DFT results

[DFT-PBEsol] Al5As2P3 (R3m, rhombohedral), -0.75% biaxial strain in the (0001) plane (remark: without LO-TO splitting): highest-frequency Γ mode without LO–TO splitting = 456 cm⁻¹
[PET-OMat-S (machine-learned potential)] Cs2TiF4Cl2 (C2/m, monoclinic), at 1 GPa: average volume per atom = 23.5 Å³/atom
[DFT-PBEsol] Co5NiPt3 (P31m, trigonal): net magnetic moment μ = 1.14 μ_B/atom
[optPBE-vdW] LaZnAs (P6_3/mmc, hexagonal) (remark: without LO-TO splitting): highest-frequency Γ mode without LO–TO splitting = 220 cm⁻¹
[evGW0@r2SCAN] CdB2PbO6 (R-3, rhombohedral): calculated minimum vertical band gap = 3.629 eV
[DFT-PBEsol] BaSrZn2O2S2 (P3m1): formation energy from the elements = -1.85 eV per atom
[TPSS] Y3PdGa2 (P4/mmm, tetragonal): density of states within about 0.2 eV of the Fermi energy = 0.492 states/eV per atom
[WC] CsCaLaBr6 (P312, trigonal) (remark: doubtful: it includes the strain energy of another functional's geometry): formation energy from the elements = -2.12 eV per atom